DFT results

At the PBEsol level, a chlorine dopant on an oxygen site (site 1 of 4) in alpha-copper(II) pyroarsenate (1-in-28 replacement) (remark: not the ground state) shows an energy of substitution of 1.85 eV.
At the PBEsol level, a bismuth dopant on a selenium site (next to 3 In and 1 Mg) in In4MnMgSe8 (R3m) (1-in-16 replacement) (remark: not the ground state) shows a DOS near EF (about ±0.4 eV) of 0.241 states/eV per atom, a spin polarization near EF of 49.51 %, a net spin magnetisation per cell of 8.85 Bohr magnetons and a maximum local spin moment of 4.076 Bohr magnetons.
At the r2SCAN+rVV10 level, a neutral nickel vacancy (next to 6 Au and 6 Ni) in Au2Ni7 (P-31m) (Au-rich limit, 27-atom supercell) (remark: doubtful: it includes the strain energy of another functional's geometry) shows an E_f of 0.83 eV.
According to OFR2, a neutral cobalt-on-titanium antisite in CuCo4Ti (F-43m) (24 atoms/cell) (remark: doubtful) has a DOS near EF (about ±0.4 eV) of 1.082 states/eV per atom, a spin polarization near EF of -61.47 %, a net spin magnetisation per cell of 23.62 Bohr magnetons and a maximum local spin moment of 1.923 Bohr magnetons.
At the HSE06 level, a neutral rhodium-on-platinum antisite in PtRh2ScB (P4/mmm) (30 atoms/cell) shows a DOS near EF (about ±0.4 eV) of 0.251 states/eV per atom.
At the mTASK level, Pb substituting for Li (next to 6 Cl) in Li4Cl3Br (Pm-3m) (1 in 32) shows a calculated largest eigenvalue gap in the neighborhood of the Fermi level of 5.687 eV and a calculated gap between the highest occupied and lowest unoccupied levels of 0.000 eV.
At the LDA level, a (11-20)-oriented surface of Mo2Ta2CN (P-3m1) (9.3 Å thick layer) shows a workfunction of 4.13 eV.
According to r2SCAN, Zr2Hf (P6/mmm) has a lattice constant a of 5.008 angstrom, a lattice parameter c of 3.127 angstrom, a ρ of 8.823 g/cm^3, an average distance from each atom to its closest neighbor of 2.970 angstrom and a minimum distance between any two atoms of 2.892 angstrom.